{"compound": "Si–N bond cleavage by aqueous HF2⁻ in the silicon nitride cluster model Si(NH2)2F-NHSiH3", "system": "1 further explicit water, etchant at 1 mol/L, associative path", "method": "DLPNO-CCSD(T)/CBS//B3LYP-D4 plus ωB97M-V/SMD solvation", "remark": "this method missed its lab check; probably overstates the barrier, as another protonated group would leave first; with so few waters the separated reactants lie too high, so the etchant seems too reactive; ωB97M-V's Si-N barriers are far below those from measured etch rates", "largest free energy barrier at 25 °C measured from the reactants or any preceding minimum [kJ mol⁻¹]": 51.2, "log10 of the Eyring rate constant per bond (s⁻¹) at 25 °C and 1 M etchant": 3.8}
{"compound": "aqueous cleavage of the Sn-O bond of Sn(OH)3-OZn(OH)(H2O)2 (a cluster model of an oxide of In, Ga, Zn or Sn, such as IGZO or ITO) by H2O2 (keeping its O-O bond)", "system": "explicit solvation by 3 extra H2O, etchant conc. 1 M, alternate mechanism to the lowest found, via initial addition of the new ligand to the metal", "method": "r2SCAN-D4/SMD//B3LYP-D4", "remark": "this method missed its lab check; the metal has fewer neighbors than in many solids, so may react far more easily than its film; the metal may hold too few waters; ωB97M-V's barriers on metals are below measured ones; forms with a further bridge, which can be much lower, were left out", "largest free energy barrier at 25 °C measured from the reactants or any preceding minimum [kJ mol⁻¹]": 43.7}
{"compound": "oxidation of GeH(SiH3)2-GeH3 (a cluster analogue of SiGe) at its Ge-Ge linkage by H2O2 in aqueous media", "system": "oxidation in a single elementary step, 1 molar etchant, 3 more waters included explicitly", "method": "LC-ωPBE-D3(BJ)/SMD//B3LYP-D4", "remark": "this method missed its lab check; B3LYP-D4 and ωB97M-V disagree, so the saddle may be misplaced; ωB97M-V's barriers for Ge and SiGe are far above those from measured etch rates", "largest free energy barrier at 25 °C measured from the reactants or any preceding minimum [kJ mol⁻¹]": 216.2, "log10 of the Eyring rate constant per bond (s⁻¹) at 25 °C and 1 M etchant": -25.1}
{"compound": "Si–Cl cleavage reaction of SiCl(OH)2-Cl with HF2⁻ in water", "system": "plus 3 explicit H2O, etchant conc. 1 M, proceeding associatively", "method": "DLPNO-CCSD(T)/CBS//B3LYP-D4 plus ωB97M-V/SMD solvation", "remark": "this method missed its lab check", "largest free energy barrier at 25 °C measured from the reactants or any preceding minimum [kJ mol⁻¹]": 37.5, "log10 of the Eyring rate constant per bond (s⁻¹) at 25 °C and 1 M etchant": 6.2}
{"compound": "cleavage of the Si–N bond of the silicon nitride cluster model Si(OH)F2-NHSiH3 by H3PO4 in aqueous solution", "system": "plus 3 explicit H2O, etchant conc. 1 M, proceeding associatively", "method": "LC-ωPBE-D3(BJ)/SMD//B3LYP-D4", "remark": "this method missed its lab check; ωB97M-V's Si-N barriers are far below those from measured etch rates", "largest free energy barrier at 25 °C measured from the reactants or any preceding minimum [kJ mol⁻¹]": 27.2, "log10 of the Eyring rate constant per bond (s⁻¹) at 25 °C and 1 M etchant": 8.0}
{"compound": "the aqueous cleavage of the Ti-O bond of Ti(OH)2F-OTi(OH)3 (a cluster model of TiO2) by acid hydrolysis with H3O⁺", "system": "3 further explicit waters, etchant at 1 mol/L, hydrolysis", "method": "PBE0-D3(BJ)/SMD//B3LYP-D4", "remark": "this method missed its lab check; the metal has fewer neighbors than in many solids, so may react far more easily than its film; the metal may hold too few waters; ωB97M-V's barriers on metals are below measured ones; forms with a further bridge, which can be much lower, were left out", "largest free energy barrier at 25 °C measured from the reactants or any preceding minimum [kJ mol⁻¹]": 36.9, "log10 of the Eyring rate constant per bond (s⁻¹) at 25 °C and 1 M etchant": 6.3}
{"compound": "acid hydrolysis of the Si–N bond in the silicon nitride cluster model Si(NH2)2(OH)-N(SiH3)2 by H3O⁺ in aqueous solution", "system": "plus 3 explicit H2O, etchant conc. 1 M, proceeding associatively", "method": "LC-ωPBE-D3(BJ)/SMD//B3LYP-D4", "remark": "this method missed its lab check; probably overstates the barrier, as another protonated group would leave first; ωB97M-V's Si-N barriers are far below those from measured etch rates", "largest free energy barrier at 25 °C measured from the reactants or any preceding minimum [kJ mol⁻¹]": 67.5, "log10 of the Eyring rate constant per bond (s⁻¹) at 25 °C and 1 M etchant": 1.0}
{"compound": "aqueous cleavage of the B-O bond of B(OH)2-OSi(OH)3 (a cluster model of borosilicate glass) by NH2OH (by its O)", "system": "plus 3 explicit H2O, etchant conc. 1 M, proceeding associatively", "method": "r2SCAN-D4/SMD//B3LYP-D4", "remark": "this method missed its lab check", "largest free energy barrier at 25 °C measured from the reactants or any preceding minimum [kJ mol⁻¹]": 46.7, "log10 of the Eyring rate constant per bond (s⁻¹) at 25 °C and 1 M etchant": 4.6}
{"compound": "attack by H2O2, with retention of its O–O bond, that ruptures the Y–O bond of an Y(OH)F(H2O)-OY(OH)2(H2O) cluster representing Y2O3 in aqueous medium", "system": "explicit solvation by 3 further H2O, 1 mol dm⁻³ etchant, mechanism in which the metal first coordinates the new ligand", "method": "PBE0-D3(BJ)/SMD//B3LYP-D4", "remark": "this method missed its lab check; the metal has fewer neighbors than in many solids, so may react far more easily than its film; the metal may hold too few waters; ωB97M-V's barriers on metals are below measured ones; forms with a further bridge, which can be much lower, were left out", "largest free energy barrier at 25 °C measured from the reactants or any preceding minimum [kJ mol⁻¹]": 28.9, "log10 of the Eyring rate constant per bond (s⁻¹) at 25 °C and 1 M etchant": 7.7}
{"compound": "Si-N bond breaking by H2O (aqueous, Si3N4 cluster model Si(NH2)3-N(SiH3)2)", "system": "3 additional explicit water molecules, pure water, associative mechanism", "method": "ωB97M-V/SMD//B3LYP-D4", "remark": "this method missed its lab check; probably overstates the barrier, as another protonated group would leave first; ωB97M-V's Si-N barriers are far below those from measured etch rates", "maximum Gibbs energy rise from the reactants or any on- or off-path minimum to a later transition state at 25 °C [kJ mol⁻¹]": 89.5, "lg(k/s⁻¹) per bond from Eyring theory in pure H2O at 25 °C": -2.9}
{"compound": "HF2⁻-induced Si–H bond rupture in SiH(SiH3)2-H (a molecular model of silicon) in aqueous media", "system": "plus 6 explicit H2O, etchant conc. 1 M, proceeding associatively", "method": "PBE0-D3(BJ)/SMD//B3LYP-D4", "remark": "this method missed its lab check", "largest free energy barrier at 25 °C measured from the reactants or any preceding minimum [kJ mol⁻¹]": 83.0, "log10 of the Eyring rate constant per bond (s⁻¹) at 25 °C and 1 M etchant": -1.7}
{"compound": "Ge-H bond cleavage in Ge(SiH3)(OH)2-H (SiGe cluster model) by aqueous OH⁻", "system": "3 additional explicit water molecules, 1 M etchant, associative pathway, not the lowest path found", "method": "r2SCAN-D4/SMD//B3LYP-D4", "remark": "this method missed its lab check; ωB97M-V's barriers for Ge and SiGe are far above those from measured etch rates", "largest free energy barrier at 25 °C measured from the reactants or any preceding minimum [kJ mol⁻¹]": 71.2}
{"compound": "Si(OH)-Si bond cleavage on model Si(111) (corner of a Si10 cage, H caps, etchant: HF2⁻, solvent: water)", "system": "plus 3 explicit H2O, etchant conc. 1 M, proceeding associatively", "method": "ωB97M-V/C-PCM//B3LYP-D4", "remark": "this method missed its lab check", "largest free energy barrier at 25 °C measured from the reactants or any preceding minimum [kJ mol⁻¹]": 75.1, "log10 of the Eyring rate constant per bond (s⁻¹) at 25 °C and 1 M etchant": -0.4}
{"compound": "the aqueous cleavage of the Ge-Ge bond of GeH2(GeH3)-GeH3 (a cluster model of germanium) by HF with H3O⁺", "system": "3 further explicit waters, etchant at 1 mol/L, its parts already together, an alternative to the lowest path found, dissociative path", "method": "LC-ωPBE-D3(BJ)/SMD//B3LYP-D4", "remark": "this method missed its lab check; rough, as a constrained structure stands in for a saddle; ωB97M-V's barriers for Ge and SiGe are far above those from measured etch rates", "largest free energy barrier at 25 °C measured from the reactants or any preceding minimum [kJ mol⁻¹]": 182.5}
{"compound": "the aqueous cleavage of the Si-O bond of Si(OH)2F-OSi(OH)3 (a cluster model of SiO2) by HF with acetic acid", "system": "3 further explicit waters, etchant at 1 mol/L, its parts already together, an alternative to the lowest path found, associative path", "method": "LC-ωPBE-D3(BJ)/SMD//B3LYP-D4", "remark": "this method missed its lab check", "largest free energy barrier at 25 °C measured from the reactants or any preceding minimum [kJ mol⁻¹]": 45.5}
{"compound": "aqueous oxidation of the Si-H bond of Si-H on the dimer of a nine-atom cage cut from Si(100) and capped with H (a cluster model of silicon) by HO2⁻", "system": "multistep oxidation in 1 M etchant with 3 extra explicit solvent waters", "method": "ωB97M-V/SMD//B3LYP-D4", "remark": "this method missed its lab check; probably too high, as this functional overestimates saddles with a long O-O bond", "largest free energy barrier at 25 °C measured from the reactants or any preceding minimum [kJ mol⁻¹]": 88.0, "log10 of the Eyring rate constant per bond (s⁻¹) at 25 °C and 1 M etchant": -2.6, "log10 k_Eyring (second order, per bond, k in L mol⁻¹ s⁻¹, dilute limit, 25 °C)": -2.6}